First-principles data

gas-phase conversion of WO2(NH2)Cl to WO2(NH2)2 via protonolysis by NH3 with release of HCl / ωB97X-D3(BJ) / distance between the newly bonded W and N atoms in the first product 1.95 Å / Mayer bond order of the new W-N bond in the first product 1.13 / Hirshfeld atomic charge of tungsten in product 1 0.82 e / length of the newly formed H–Cl bond in the second product 1.28 Å / Mayer bond order of the new H-Cl bond in the second product 0.99
the gas-phase ligand exchange WBr5 + SiH3N(CH3)2 → W(N(CH3)2)Br4 + SiH3Br / ωB97X-D3(BJ) / distance between the newly bonded W and N atoms in the first product 1.85 Å / Mayer bond order of the new W-N bond in the first product 1.39 / Hirshfeld atomic charge of tungsten in product 1 0.45 e / length of the newly formed Si–Br bond in the second product 2.21 Å / Mayer bond order of the new Si-Br bond in the second product 1.13 / Hirshfeld (stockholder) charge on the second product's Si atom 0.31 e
gas-phase conversion of W(NH2)3Cl3 to W(NH2)4Cl2 via protonolysis by NH3 with release of HCl / ωB97X-D3(BJ) / distance between the newly bonded W and N atoms in the first product 1.95 Å / Mayer bond order of the new W-N bond in the first product 1.36 / Hirshfeld atomic charge of tungsten in product 1 0.67 e / length of the newly formed H–Cl bond in the second product 1.28 Å / Mayer bond order of the new H-Cl bond in the second product 0.99
gas-phase ligand exchange WH2Cp2 + Al(N(CH3)2)3 → WH(N(CH3)2)Cp2 + AlH(N(CH3)2)2 / ωB97X-D3(BJ) / distance between the newly bonded W and N atoms in the first product 2.06 Å / Mayer bond order of the new W-N bond in the first product 0.94 / Hirshfeld atomic charge of tungsten in product 1 0.32 e / length of the newly formed Al–H bond in the second product 1.58 Å / Mayer bond order of the new Al-H bond in the second product 0.98 / Hirshfeld (stockholder) charge on the second product's Al atom 0.53 e